According to DFT (PBEsol), Al4WTi in Amm2 (+2% uniaxial strain along [001]) has a longest Ti–neighbour distance in the first coordination sphere of 2.959 Å and a mean transverse strain ε_trans of -0.710 %.
According to DFT (PBE), Sn2Zn2Ti2Zr in Fmmm (-1% biaxial strain in the (010) plane) has a longest Ti–neighbour distance in the first coordination sphere of 2.870 Å and an out-of-plane strain normal to (010) of 0.453 %.
At the DFT (PBEsol) level, TiZr2HfO8 in Pm (-1.5% biaxial strain in the (100) plane) shows a longest Ti–neighbour distance in the first coordination sphere of 2.283 Å and an out-of-plane strain normal to (100) of 0.904 %.
According to r2SCAN meta-GGA, ZrTi2Ba3O9 in Cmmm (-1.6% biaxial strain in the (001) plane) has a longest Ti–neighbour distance in the first coordination sphere of 2.067 Å and an out-of-plane strain normal to (001) of 1.083 %.
At the DFT-LDA level, FeB-type TiSi in Pnma (-3% uniaxial strain along [100]) shows a longest Ti–neighbour distance in the first coordination sphere of 2.686 Å and a mean transverse strain ε_trans of 0.835 %.
According to DFT (PBEsol), VTiO4 in Pmn21 has a longest Ti–neighbour distance in the first coordination sphere of 2.033 Å.
According to DFT (PBEsol), TiGe2O6 in C2 (+1.5% biaxial strain in the (001) plane) has a longest Ti–neighbour distance in the first coordination sphere of 1.809 Å and an out-of-plane strain normal to (001) of -0.482 %.
At the DFT (PBE) level, ScTi4TaGa8 in C2/m (-2% uniaxial strain along [001]) shows a longest Ti–neighbour distance in the first coordination sphere of 2.756 Å and a mean transverse strain ε_trans of 0.554 %.
According to r2SCAN meta-GGA, TiZr2HfN4 in Pmm2 (-1.5% biaxial strain in the (001) plane) has a longest Ti–neighbour distance in the first coordination sphere of 2.218 Å and an out-of-plane strain normal to (001) of 1.051 %.
At the r2SCAN meta-GGA level, Ti2TaHfO8 in Pmmm (-0.5% biaxial strain in the (001) plane) shows a longest Ti–neighbour distance in the first coordination sphere of 2.037 Å and an out-of-plane strain normal to (001) of 0.223 %.
At the r2SCAN meta-GGA level, VTi2CrC4 in C2/m (+1.6% biaxial strain in the (100) plane) shows a longest Ti–neighbour distance in the first coordination sphere of 2.155 Å and an out-of-plane strain normal to (100) of -0.921 %.
According to DFT (PBEsol), C54 titanium disilicide (+2% biaxial strain in the (001) plane) has a longest Ti–neighbour distance in the first coordination sphere of 2.798 Å and an out-of-plane strain normal to (001) of -0.609 %.
According to DFT (PBEsol), Ba2SnTiO6 in Amm2 (+1% biaxial strain in the (001) plane) has a longest Ti–neighbour distance in the first coordination sphere of 1.969 Å and an out-of-plane strain normal to (001) of -0.596 %.
At the r2SCAN meta-GGA level, Ti7NiSi8 in Pm (-2.4% biaxial strain in the (001) plane) shows a longest Ti–neighbour distance in the first coordination sphere of 2.932 Å and an out-of-plane strain normal to (001) of 2.019 %.
According to DFT (PBE), TiSiO4 in Cmmm (+0.8% biaxial strain in the (001) plane) has a longest Ti–neighbour distance in the first coordination sphere of 2.042 Å and an out-of-plane strain normal to (001) of -0.437 %.
At the DFT (PBE) level, Mo5Ti3CN7 in Cm (+1.2% biaxial strain in the (010) plane) shows a longest Ti–neighbour distance in the first coordination sphere of 2.207 Å and an out-of-plane strain normal to (010) of -0.847 %.
According to DFT (PBE), HfTiO4 (hafnium titanate) in P21 (+0.5% uniaxial strain along [100]) has a longest Ti–neighbour distance in the first coordination sphere of 2.254 Å and a mean transverse strain ε_trans of -0.119 %.
At the DFT (PBE) level, TiSiC2 in Cm (at 6 GPa) shows a longest Ti–neighbour distance in the first coordination sphere of 2.059 Å and a ΔV/V0 of -3.086 %.
According to DFT (PBE), TiO2-II in Pbcn (+0.8% uniaxial strain along [001]) has a longest Ti–neighbour distance in the first coordination sphere of 2.120 Å and a mean transverse strain ε_trans of -0.262 %.
According to DFT (PBE), Ti2Zr3Hf3O16 in C2 (+1% biaxial strain in the (010) plane) has a longest Ti–neighbour distance in the first coordination sphere of 1.911 Å and an out-of-plane strain normal to (010) of -0.742 %.
According to DFT (PBE), VTiW2O8 in Pmmm (-1.5% biaxial strain in the (001) plane) (remark: doubtful) has a longest Ti–neighbour distance in the first coordination sphere of 2.004 Å and an out-of-plane strain normal to (001) of 0.568 %.
At the DFT (PBEsol) level, Ti3HfO8 in C222 (-1% biaxial strain in the (001) plane) shows a longest Ti–neighbour distance in the first coordination sphere of 2.038 Å and an out-of-plane strain normal to (001) of 1.150 %.
At the DFT (PBEsol) level, Ti4CN3 in Pmmm shows a longest Ti–neighbour distance in the first coordination sphere of 2.126 Å.
According to DFT (PBE), TiZrSi4 in F222 (+1.6% uniaxial strain along [010]) has a longest Ti–neighbour distance in the first coordination sphere of 3.323 Å and a mean transverse strain ε_trans of -0.138 %.